Formula	System	Functional	Remark	Quantum tunnelling correction factor at 100 °C from the Eckart model for the highest transition state	Quantum tunnelling correction factor at 200 °C from the Eckart model for the highest transition state	Quantum tunnelling correction factor at 300 °C from the Eckart model for the highest transition state	Quantum tunnelling correction factor at 400 °C from the Eckart model for the highest transition state
gas-phase ligand exchange Cu(P(CH3)3)(acac) + SiH2Cl2 → Cu(P(CH3)3)Cl + SiH2ClOC(CH3)(CHC(CH3)(O))	acac: acetylacetonate	ωB97M-V//ωB97X-D3(BJ)	-	1	1	1	1
gas-phase abstraction Co(Me-amd)2 + H → Co(CH3NC(CH3)NCH2)(Me-amd) + H2	Me-amd: N,N'-dimethylacetamidinate	ωB97M-V//ωB97X-D3(BJ)	spin-contaminated	1	1	1	1